Calculated properties

* Ge(111) terminated with one H per outermost Ge atom, etch step (*Ge)3GeBr + Br(g) → (*Ge)2GeBr2 + *Ge• (Br• breaking the Ge-Ge back bond), surface unit cell of 1.25 nm²: r2SCAN+rVV10 (remark: this method missed its lab check on barriers; a barrierless path may exist; its electronic state is in doubt; semilocal DFT tends to lower or remove radicals' barriers; the products lie above the transition state; the saddle covers only part of the step; the saddle may be that of another motion) transition-state energy relative to the initial state of the path 0.13 eV, largest cumulative energy rise between any state and a later one on the reaction pathway 0.30 eV
* (101) face of α-cristobalite (SiO2) bearing 4.9 single silanols (≡Si–OH) per square nanometre, reaction O-InEt2* + H2O → O-InEt(OH)* + C2H6 (co-reactant's ligand exchange; following O-H* + InEt3 → O-InEt2* + C2H6; the grafted In is bonded to one O and one OH of the surface), 1.63 nm² surface cell: HSE06-D3(BJ)//r2SCAN+rVV10 with a CCSD(T) cluster correction (remark: r2SCAN+rVV10 missed its lab check on barriers) activation energy from the adsorbed state 1.32 eV, barrier height measured from the separated reactants 0.58 eV, ΔE‡_rev (adsorbed products → TS) 1.21 eV
* amorphous Si3N4 substrate covered with NH2 at 4.3 per nm² and NH at 4.3 per nm², etch step (*N)SiF3 + H2O(g) → *NH + SiF3(OH)(g) (H2O breaking the last Si-N back bond; once the site has reacted with 2 HF), at the Si atom initially coordinated to three F at 1.58, 1.58 and 1.58 Å and one N at 1.67 Å, breaking the 1.67 Å bond, 1.16 nm² supercell: r2SCAN+rVV10 (remark: this method missed its lab check on barriers; a lower path may exist; its edge-sharing tetrahedra may be unusually reactive; one patch of a glass that a learned potential made; one site of one small amorphous model; the surface is metastable, as it has a lower form) activation energy from the adsorbed state 1.34 eV, energy of the transition state with respect to the infinitely separated reactants 0.83 eV, ΔE‡_rev (adsorbed products → TS) 1.63 eV
* Si(111) with a single hydrogen atom chemisorbed on each first-layer silicon atom, etch step (*Si)3Si(OH) + H2O(g) + NH3(g) → (*Si)2Si(OH)2 + *SiH + NH3(g) (H2O breaking the Si-Si back bond, with NH3 as the proton's relay), 1.15 nm² supercell: HSE06-D3(BJ)//r2SCAN+rVV10 with a ωB97M-V cluster correction (remark: r2SCAN+rVV10 missed its lab check on barriers; a higher saddle may lie on the way; the saddle covers only part of the step) activation energy from the adsorbed state 2.28 eV, energy of the transition state with respect to the infinitely separated reactants 1.39 eV, ΔE‡_rev (adsorbed products → TS) 1.80 eV
* hydroxylated α-Al2O3 (0001) with a bridging OH density of 15.3 nm⁻², reaction O-SiH2(NEt2)* + H2O → O-SiH2(OH)* + HNEt2 (co-reactant's ligand exchange; following O-H* + SiH2(NEt2)2 → O-SiH2(NEt2)* + HNEt2; the grafted Si is bonded to one O of the surface), 1.37 nm² surface cell: HSE06-D3(BJ)//r2SCAN+rVV10 (remark: r2SCAN+rVV10 missed its lab check on barriers; a higher saddle may lie on the way) activation energy from the adsorbed state 1.86 eV, barrier height measured from the separated reactants 1.22 eV, ΔE‡_rev (adsorbed products → TS) 2.12 eV